| Compound | Space group | System | Method | Remark | Mean carrier speed at the Fermi energy [10⁵ m/s] |
|---|---|---|---|---|---|
| Pd3Zn | Pm-3m | - | DFT-PBEsol | - | 3.644 |
| NiAs-type ScTe | P63/mmc | +3% uniaxial strain along [11-20], other dimensions held | DFT-HSE06 | doubtful | 4.474 |